First-principles data

With MACE-MPA-0 (machine-learned potential), we obtain for Ti8Ta (I4/mmm) (remark: doubtful: it relaxed to a cell whose proportions differ from the given one's by over 8%) a frequency of the lowest Γ-point optical mode (negative values denote imaginary frequencies) of 68.27 cm⁻¹.
With PBEsol, we obtain for Rb2KTcO4 (I-4) a frequency of the lowest Γ-point optical mode (negative values denote imaginary frequencies) of 50.69 cm⁻¹.